Calculated properties

Within r2SCAN, RhCu2 in P-3m1 (remark: the magnetic order is undecided) is found to have a maximum local magnetic moment of 0.29 μB, a saturation magnetisation μ_0M_s of 0.00 T, an unsigned degree of spin polarisation at EF of 0.00 % and an energy of the lowest non-ferromagnetic order relative to the ferromagnetic state of -1 meV per magnetic atom. Within r2SCAN, Mn2P5O16 in P2/c, #13 (remark: the magnetic order is undecided) is found to have a maximum local magnetic moment of 2.90 μB, a saturation magnetisation μ_0M_s of 0.00 T and an energy of the lowest non-ferromagnetic order relative to the ferromagnetic state of 0.0 meV per magnetic atom.